Calculated properties

Calculations on the vapor-phase conversion of Zn(CH₃)₂ and SiH₂Cl₂ into Zn(CH₃)Cl and SiH₂ClCH₃ by exchange of ligands with CCSD(T)//ωB97X-D3(BJ) (remark: not checked against measurements) yield a molar reaction enthalpy ΔrH at T = 298 K of -68.1 kJ mol⁻¹.
Calculations on the gas-phase reaction Al(CH3CH(CH2)CH3)F2 → AlHF2 + CH3C(CH2)CH3 with PBE0-D3(BJ) (remark: not checked against measurements) yield an enthalpy change for the reaction at 298 K of 121.8 kJ mol⁻¹ and a ΔrS(298 K, 1 bar) of 160 J/(mol K).
With ωB97M(2)//PBE0-D3(BJ), we obtain for the gas-phase reaction B(vinyl)3 → BH(vinyl)2 + C2H2 (remark: not checked against measurements) a ΔH(298 K) of reaction of 185.0 kJ mol⁻¹.
Calculations on the gas-phase reaction Se(OMe)2 + NH3 → Se(NH2)(OMe) + MeOH with CCSD(T)//PBE0-D3(BJ) (remark: not checked against measurements) yield a ΔH(298 K) of reaction of -3.8 kJ mol⁻¹.
Calculations on the gas-phase reaction Al(EtCp) → Al(CH3) + cyclo[C(CH2)CHCHCHCH] with ωB97M-V//PBE0-D3(BJ) (remark: not checked against measurements) yield an enthalpy change for the reaction at 298 K of 259.9 kJ mol⁻¹.
Calculations on the gas-phase reaction NbH3Cp2 → NbH3Cp + Cp with r2SCAN+rVV10//PBE0-D3(BJ) (remark: not checked against measurements) yield an enthalpy change for the reaction at 298 K of 455.2 kJ mol⁻¹.
Calculations on the gas-phase reaction CF2CO → CF2 + CO with r2SCAN+rVV10//PBE0-D3(BJ) (remark: not checked against measurements) yield an enthalpy change for the reaction at 298 K of 51.6 kJ mol⁻¹.
With ωB97M-V//ωB97X-D3(BJ), we obtain for the gas-phase protolysis SiH2Cl2 + HCl → SiHCl3 + H2 a molar reaction enthalpy ΔrH at T = 298 K of -82.5 kJ mol⁻¹, a Gibbs free energy of the products relative to the reactants at 100 °C and 1 bar of -71.8 kJ mol⁻¹, a Gibbs free energy of the products relative to the reactants at 200 °C and 1 bar of -69.2 kJ mol⁻¹, a Gibbs free energy of the products relative to the reactants at 300 °C and 1 bar of -66.9 kJ mol⁻¹ and a Gibbs free energy of the products relative to the reactants at 400 °C and 1 bar of -64.8 kJ mol⁻¹.
Calculations on the gas-phase reaction Se(NEtMe)2 + NH3 → Se(NH2)(NEtMe) + HNEtMe with CCSD(T)//PBE0-D3(BJ) (remark: not checked against measurements) yield a ΔH(298 K) of reaction of 16.8 kJ mol⁻¹.
With PBE0-D3(BJ), we obtain for the gas-phase reaction cyclo[C(CH2CH3)(SiI3)CHCHCHCH] → EtCp + SiI3 (remark: not checked against measurements) an enthalpy change for the reaction at 298 K of 251.2 kJ mol⁻¹ and a ΔrS(298 K, 1 bar) of 208 J/(mol K).
Calculations on the vapor-phase conversion of MoOCl₄ and BH₃ into MoH(O)Cl₃ and BH₂Cl by exchange of ligands with PW6B95-D3(BJ)//ωB97X-D3(BJ) (remark: not checked against measurements) yield a molar reaction enthalpy ΔrH at T = 298 K of -46.2 kJ mol⁻¹.
Calculations on the gas-phase reaction Al(N(CH3)2)2(CH3) → Al(N(CH3)2)2 + CH3 with RPBE//PBE0-D3(BJ) (remark: not checked against measurements) yield an enthalpy change for the reaction at 298 K of 306.9 kJ mol⁻¹.
Calculations on the gas-phase reaction Ga(OtBu)3 + HF → GaF(OtBu)2 + tBuOH with r2SCAN-D4//PBE0-D3(BJ) (remark: not checked against measurements) yield a ΔH(298 K) of reaction of -23.4 kJ mol⁻¹.
With r2SCAN-D4//ωB97X-D3(BJ), we obtain for the gas-phase ligand exchange SiH3N(CH3)2 + AlH3 → SiH4 + AlH2(N(CH3)2) (remark: not checked against measurements) a molar reaction enthalpy ΔrH at T = 298 K of -60.7 kJ mol⁻¹.
With ωB97M-V//ωB97X-D3(BJ), we obtain for the gas-phase protolysis SiH3CH3 + HCl → SiH3Cl + CH4 a molar reaction enthalpy ΔrH at T = 298 K of -91.2 kJ mol⁻¹, a Gibbs free energy of the products relative to the reactants at 100 °C and 1 bar of -89.3 kJ mol⁻¹, a Gibbs free energy of the products relative to the reactants at 200 °C and 1 bar of -88.6 kJ mol⁻¹, a Gibbs free energy of the products relative to the reactants at 300 °C and 1 bar of -87.6 kJ mol⁻¹ and a Gibbs free energy of the products relative to the reactants at 400 °C and 1 bar of -86.5 kJ mol⁻¹.
Calculations on the silyl-transfer reaction Co(CH₂CHCH₂)(CO)₃ + SiH₂Cl₂ → Co(SiHCl₂)(CO)₃ + CH₃CHCH₂ in the gas phase with CCSD(T)//ωB97X-D3(BJ) (remark: not checked against measurements; a large T1 diagnostic) yield a molar reaction enthalpy ΔrH at T = 298 K of 34.8 kJ mol⁻¹.
With PBE0-D3(BJ), we obtain for the gas-phase reaction AlH(CH3)I → Al(CH3)I + H (remark: not checked against measurements) an enthalpy change for the reaction at 298 K of 324.6 kJ mol⁻¹ and a ΔrS(298 K, 1 bar) of 105 J/(mol K).
Calculations on the gas-phase reaction MoO2(acac)2 → MoO2(CH3C(O)CHC(CH2)O) + Hacac (Hacac: acetylacetone (enol), acac: acetylacetonate) with r2SCAN+rVV10//PBE0-D3(BJ) (remark: not checked against measurements) yield an enthalpy change for the reaction at 298 K of 200.3 kJ mol⁻¹.
With optB88-vdW//PBE0-D3(BJ), we obtain for the gas-phase reaction Al(N(CH3)2)2(hfac) → Al(N(CH3)2)(hfac) + N(CH3)2 (hfac: hexafluoroacetylacetonate) (remark: not checked against measurements) an enthalpy change for the reaction at 298 K of 287.8 kJ mol⁻¹.
With ωB97M-V//ωB97X-D3(BJ), we obtain for the gas-phase reaction WCl5 + cyclo[OSiH2OSiH2OSiH2] → W(OSiH2OSiH2OSiH2Cl)Cl4 (second reactant: a molecular model of a siloxane ring of three Si; surface modeled: silica) (remark: not checked against measurements; the new group bends back onto the metal, which a surface may not allow; strong spin-orbit coupling is left out; the bond is only partly broken in the product) a molar reaction enthalpy ΔrH at T = 298 K of -64.7 kJ mol⁻¹, a Gibbs free energy of the products relative to the reactants at 100 °C and 1 bar of -2.2 kJ mol⁻¹, a Gibbs free energy of the products relative to the reactants at 200 °C and 1 bar of 14.2 kJ mol⁻¹, a Gibbs free energy of the products relative to the reactants at 300 °C and 1 bar of 30.3 kJ mol⁻¹ and a Gibbs free energy of the products relative to the reactants at 400 °C and 1 bar of 46.1 kJ mol⁻¹.
With PW6B95-D3(BJ)//ωB97X-D3(BJ), we obtain for the gas-phase ligand exchange Ga(CH3)3 + BH3 → GaH(CH3)2 + BH2CH3 (remark: not checked against measurements) a molar reaction enthalpy ΔrH at T = 298 K of -25.6 kJ mol⁻¹.
With PBE0-D3(BJ), we obtain for the gas-phase reaction Ir(hfac)(CO)2 → Ir(hfac)(CO) + CO (hfac: hexafluoroacetylacetonate) (remark: not checked against measurements) an enthalpy change for the reaction at 298 K of 302.7 kJ mol⁻¹ and a ΔrS(298 K, 1 bar) of 164 J/(mol K).
Calculations on the gas-phase reaction Ru(EtCp)2 + HF → Ru(EtCp)F + EtCpH with CCSD(T)//PBE0-D3(BJ) (remark: not checked against measurements) yield a ΔH(298 K) of reaction of 266.5 kJ mol⁻¹.
Calculations on the oxidative addition reaction Mo(CO)₅ + H₂O → MoH(OH)(CO)₅ in the gas phase with ωB97M-V//ωB97X-D3(BJ) (remark: this method missed its lab check on transition metals' reaction enthalpies) yield a molar reaction enthalpy ΔrH at T = 298 K of 15.7 kJ mol⁻¹, a Gibbs free energy of the products relative to the reactants at 100 °C and 1 bar of 64.1 kJ mol⁻¹, a Gibbs free energy of the products relative to the reactants at 200 °C and 1 bar of 77.0 kJ mol⁻¹, a Gibbs free energy of the products relative to the reactants at 300 °C and 1 bar of 89.7 kJ mol⁻¹ and a Gibbs free energy of the products relative to the reactants at 400 °C and 1 bar of 102.1 kJ mol⁻¹.
With PBE0-D3(BJ), we obtain for the gas-phase reaction SiH2Cl2 + HF → SiH2FCl + HCl a ΔH(298 K) of reaction of -35.9 kJ mol⁻¹ and an entropy change of the reaction at 298 K and 1 bar of 7 J/(mol K).
Calculations on the gas-phase reaction CH3CHCO → CH3CH + CO with rev-vdW-DF2//PBE0-D3(BJ) (remark: not checked against measurements) yield an enthalpy change for the reaction at 298 K of 338.3 kJ mol⁻¹.
Calculations on the gas-phase reaction HfCp2Me2 + NH3 → HfCp2Me(NH2) + CH4 with PBE0-D3(BJ) (remark: not checked against measurements) yield a ΔH(298 K) of reaction of -104.0 kJ mol⁻¹ and an entropy change of the reaction at 298 K and 1 bar of -13 J/(mol K).
Calculations on the vapor-phase conversion of RhCl(PF₃)₂ and AlI₃ into RhI(PF₃)₂ and AlClI₂ by exchange of ligands with CCSD(T)//ωB97X-D3(BJ) (remark: not checked against measurements) yield a molar reaction enthalpy ΔrH at T = 298 K of -46.5 kJ mol⁻¹.
Calculations on the gas-phase reaction [CH3][N]1[SiH]2[N]([CH3])[C]12[CH3] → [CH3][N]1[SiH]2[N][C]12[CH3] + CH3 with PBE0-D3(BJ) yield an enthalpy change for the reaction at 298 K of 273.2 kJ mol⁻¹ and a ΔrS(298 K, 1 bar) of 154 J/(mol K).
With ωB97M-V//PBE0-D3(BJ), we obtain for the gas-phase reaction BiH2(NiPr2) → BiH3 + iPrN=CMe2 (remark: not checked against measurements) a ΔH(298 K) of reaction of 31.7 kJ mol⁻¹, a G(products) − G(reactants) at 298 K and 1 bar of -20 kJ mol⁻¹, a G(products) − G(reactants) at 500 K and 1 bar of -54 kJ mol⁻¹ and a G(products) − G(reactants) at 700 K and 1 bar of -89 kJ mol⁻¹.
Calculations on the gas-phase abstraction Ir(MeCp)(cod) + CH3 → Ir(cyclo[C(CH2)CHCHCHCH])(cod) + CH4 (cod: 1,5-cyclooctadiene) with PW6B95-D3(BJ)//ωB97X-D3(BJ) (remark: the same calculation in ωB97M-V missed its lab check on transition metals' reaction enthalpies) yield a molar reaction enthalpy ΔrH at T = 298 K of -63.5 kJ mol⁻¹.
Calculations on the gas-phase reaction Ni(acac)2 + HF → NiF(acac) + Hacac (acac: acetylacetonato) with r2SCAN-D4//PBE0-D3(BJ) (remark: not checked against measurements; a ground state's spin is unsure; the program warned about an electronic state) yield a ΔH(298 K) of reaction of 95.8 kJ mol⁻¹.